ordered W0.5Mo0.5SSe (space group P-6m2) (+1% uniaxial strain along [1-100]) was studied in PBE+D3(BJ), where its lowest ω_opt(Γ) (< 0 if imaginary) equals 28.98 cm-1. Within WC, cubic LaAlO3 (+3.38% shear strain between [001] and [110]) is found to have a lowest ω_opt(Γ) (< 0 if imaginary) of 151.6 cm-1. Within RPBE, 4H-Ge (-2.4% biaxial strain in the (0001) plane) is found to have an E(ε) − E(0) of 13.13 meV/atom and a mean in-plane normal stress in the tension-positive convention of -3.629 GPa. K3Na3Cu6As4 (space group Cm) (-2.25% biaxial strain in the (001) plane) was studied in PBE+D3 (remark: doubtful), where its electron effective mass m* equals 0.29 m_0. Within SevenNet-l3i5 (machine-learned potential), Sn3PbSeS3 (space group Imma) is found to have a shear sound speed (polycrystalline) of 1.957 km s⁻¹ and a Debye temperature Θ_D from the average sound velocity of 219.6 K. Within DFT-LDA, HfO2 (space group Pca21) (+1.5% biaxial strain in the (001) plane) is found to have a theoretical band gap of 4.31 eV. As measured, unstrained HfO2 (phase not stated) has a band gap of 5.68 eV. Within GGA-PBE, ordered SrHf0.5Ti0.5O3 (space group Fm-3m) (+1.6% biaxial strain in the (001) plane) is found to have an atomic volume of 13.6 A^3/atom. GaCuInO4 (space group R3m) (at 7.5 GPa) was studied in GGA-PBEsol, where its lattice parameter along the a axis equals 3.334 angstrom, its c equals 24.18 angstrom, its crystallographic density D_x equals 6.679 g cm⁻³, its mean nearest-neighbour (NN) spacing equals 1.944 angstrom and its average Cu-site bond length (4 nearest neighbors) equals 1.940 angstrom.